Computed values

| Formula | Space group | Functional | Volume [Å³ per atom] |
|---|---|---|---|
| orthorhombic AgZn2Ga3 intermetallic | Fddd | r²SCAN | 16.8 |